formula & space group & case & theory & electronic density of states near the Fermi level (within about 0.4 eV) [states/eV per atom] \\
\hline
WMo2C3 & P-62m & N atom occupying a C lattice site, 1 in every 18 substituted & r2SCAN+D3(BJ)-ATM+SOC & 0.165 \\